First-principles data

Within LAK on r2SCAN geometries, a Ga atom (bonded to 4 O at 1.80 to 1.92 Å) in a-InGaZnO<sub>4</sub> (cooling rate 270 K/ps) (defect-free, quenched sample 5) (remark: such values missed their lab check; a learned potential made the glass; the sign means little, as η is near 1) is found to have a nuclear quadrupole coupling constant C_Q of ⁷¹Ga of -15.9 MHz.